Simulation summary

At the PBE+D3(BJ) level, a 2D sheet of In₆Te₂Se₃S in Cm (number of layers: 1) shows a formation energy of -0.4 eV atom⁻¹.
At the HSE06@PBE level, the (110) surface plane of ordered AlP₀.₅As₀.₅ in Pmn2₁ (3.4 Å thick) shows an electron affinity of 2.8 eV.
According to r2SCAN meta-GGA, CdSnTe₃ in R3m has a lattice parameter a of 4.344 Å and a cell length c of 28.09 Å.
According to DFT (PBE), InAlAsBi in R3m has a C44 of 20.06 GPa, a ν_H of 0.274, a longitudinal wave velocity of the polycrystalline aggregate of 3.598 km s⁻¹, a transverse wave speed c_T in a polycrystalline solid of 2.008 km s⁻¹ and a θ_D from the mean sound velocity of 211.2 K.
According to PBE0@PBE, the (110) surface plane of SiO₂ in C222₁ (4.3 Å thick) has an electron affinity of 1.9 eV. As measured, SiO2 (amorphous) has an electron affinity of 0.9 eV (298 K).
According to DFT (PBE), ordered Zn₀.₅Cd₀.₅SnO₃ in R3 has a VRH shear modulus G of 37.52 GPa, an E_VRH of 102.6 GPa, a frequency of the highest optical mode at Γ in the computed cell of 579.6 cm^-1, a ΔE_mix vs. R3̄ CdSnO₃ and R3̄ ZnSnO₃ of 9.282 meV/atom, a ν_H of 0.367 and a longitudinal wave velocity of the polycrystalline aggregate of 5.176 km s⁻¹.
At the SevenNet-0 (machine-learned potential) level, Ca₂Pt₃O₈ in R3̄m shows a formation energy of -1.4 eV atom⁻¹.
At the MACE-MPA-0 (machine-learned potential) level, Zr₂NiP in P2₁/m shows a formation energy of -1.0 eV atom⁻¹.
According to DFT (PBEsol), Zr₃Ta₂C₅ in C2/m has a density of states N(E) averaged over approximately E_F ± 0.4 eV of 0.278 states/eV per atom.
According to PBE+D3(BJ), a neutral Se vacancy in WMoS3Se in P3m1 (24-atom cell) has an average outward displacement of the defect's nearest neighbors of -0.044 Å and a maximum change in position of a host atom of 0.056 Å.
According to PBEsol+SOC, a Ni-for-Pt substitution (NiPt) (site 3 of 3) in Pt₃PdSi₄ in Pm (+1% biaxial strain in the (010) plane (indexed on the ordered cell), 16.7% Ni doping) has a density of states N(E) averaged over approximately E_F ± 0.4 eV of 0.279 states/eV per atom.
At the r2SCAN meta-GGA level, ordered Sn₀.₁₂₅Ge₀.₂₅Si₀.₆₂₅ in Pm shows a cell volume per atom of 22 Å³/atom.
At the PET-MAD-S 1.6 (machine-learned potential) level, ordered Al₂As₀.₇₅P₀.₂₅Bi in R3m shows a formation energy of -0.2 eV atom⁻¹.
At the r2SCAN meta-GGA level, a 2D sheet of Cd₂PbBr₆ shows a mean nearest-neighbour (NN) spacing of 2.832 Å, an out-of-plane distance between the outermost atoms of 3.188 Å, a lattice parameter a of 7.192 Å, a mean bond length at the Pb site for 6-fold coordination of 3.036 Å and a mean bond length at the Cd site for 6-fold coordination of 2.806 Å.
According to DFT (PBE), the (110) surface plane of B1 ZnO (6.1 Å thick) has an electron affinity of 5.2 eV. Experiment gives ZnO (wurtzite, P63mc) an electron affinity of 4.35 eV.
At the DFT (PBEsol) level, the (010) surface plane of ordered Cd₀.₇₅Hg₀.₂₅Te in Cm (9.2 Å thick) shows a surface energy of 0.2 J/m².
According to DFT (PBE), the (112̄0) surface plane of KNbS₂ in P6₃/mmc (8.5 Å thick) has a VBM depth below vacuum of 2.3 eV.
At the DFT (PBE) level, MoSi3C4 in P3m1 shows a lowest q = 0 optical phonon frequency ν_opt (minus sign if imaginary) of 115.0 cm^-1.
According to DFT (PBEsol), a Zr-for-Y substitution (ZrY) in Y₂ZnSe₄ in Fd3̄m (dopant: Zr, 25%) (remark: doubtful) has a M_tot per cell of 0.375 Bohr magnetons and a maximum site-projected spin moment of 0.136 Bohr magnetons.
At the DFT (PBEsol) level, the (112̄0) surface plane of wurtzite AlAs in P6₃mc (6.0 Å thick) shows a surface energy of 0.8 J/m².
According to PBE+D3(BJ), a 2D sheet of BiSbI₆ in R3 (2-layer-thick film) has a mean nearest-neighbour (NN) spacing of 3.044 Å, an out-of-plane distance between the outermost atoms of 10.48 Å and an average layer-to-layer distance of 6.882 Å.
At the r2SCAN meta-GGA level, the (112̄0) surface plane of ordered Ga₀.₅Al₀.₅As in R3m (6.0 Å thick) shows a surface energy of 0.8 J/m².
At the DFT (PBE) level, C substituting for N (site 2 of 6) in Ga4ScAlN6 in Cm (1 in 18) shows a calculated widest gap in the density of states around E_F of 1.335 eV and a calculated E_LUMO − E_HOMO of 0.692 eV.
According to DFT-LDA, a Hf-for-Sc substitution (HfSc) in O3-NaScO₂ (on 1 of 7 sublattice sites) (remark: doubtful) has a M_tot per cell of 0.331 Bohr magnetons and a maximum site-projected spin moment of 0.033 Bohr magnetons.